DFT results

* monoclinic Ge2Mg2Se3Te3 (No. 8), (001) in-plane biaxial strain of -2%: r²SCAN+rVV10 computed bandgap 0.00 eV
* Ru2Co3Ni (Pm), at 1.5 GPa: GGA-PBEsol computed bandgap 0.00 eV
* cubic AsCu3S4 (No. 215), (111) in-plane biaxial strain of -2%: HSE computed bandgap 0.00 eV; vs experiment: unstrained AsCu3S4 (phase not stated): band gap 1.24 eV (298 K)
* tetragonal GeS4Sn (No. 112): r²SCAN0 computed bandgap 3.23 eV